Computed values

[GGA-PBEsol] KAg3ZrSeS3 (R3m): static dielectric constant = 7
[GGA-PBEsol] Mg4SiGeO8 (F-43m, #216): static dielectric constant = 8
[GGA-PBEsol] ZnBe3TeS3 (R3m, #160): static dielectric constant = 9
[GGA-PBEsol] Ag6RbCsS4 (C2/m, #12): static dielectric constant = 8
[GGA-PBEsol] RbSeS2 (P1, #1): static dielectric constant = 15
[GGA-PBEsol] Ba2CPNBr2 (Cm, #8): static dielectric constant = 9
[GGA-PBEsol] AgK2Rb3Sb2 (R-3m, #166) (remark: doubtful): static dielectric constant = 14
[GGA-PBEsol] Rb2TeCl6 (I4/m, #87): static dielectric constant = 9
[r²SCAN] NbTa5Li2O16 (Pc, #7): static dielectric constant = 28
[GGA-PBEsol] AlGaMgSe2S2 (C2, #5): static dielectric constant = 9
[GGA-PBEsol] antifluorite Li2S (Fm-3m, #225): static dielectric constant = 7
[GGA-PBEsol] Zn6Sb3AsO12 (Pc, #7): static dielectric constant = 9
[GGA-PBEsol] Al2Ag2STe3 (C2, #5) (remark: doubtful): static dielectric constant = 11
[GGA-PBEsol] Cs2I3BrF2 (I4mm, #107): static dielectric constant = 10
[GGA-PBEsol] Al2In2ScN5 (Cm, #8): static dielectric constant = 11
[GGA-PBEsol] TaNbN2 (Imm2) (remark: doubtful): static dielectric constant = 25
[GGA-PBEsol] Yb4H4Br3Cl (I4mm, #107) (remark: doubtful): static dielectric constant = 10
[GGA-PBEsol] Y2GeMoO8 (I-4, #82): static dielectric constant = 17
[r²SCAN] SrPo (Fm-3m): static dielectric constant = 11
[GGA-PBEsol] Y2TaNbO8 (P2): static dielectric constant = 17
[GGA-PBEsol] TlLi2AsSe2S2 (Fmm2, #42) (remark: doubtful): static dielectric constant = 15
[GGA-PBEsol] ordered SrTe1.5Se1.5 (Cm, #8) (remark: doubtful): static dielectric constant = 42
[GGA-PBEsol] CdZnLi2Rb2Se4 (C222, #21): static dielectric constant = 11
[GGA-PBEsol] Sr2ZnNAs (P21/m) (remark: doubtful): static dielectric constant = 20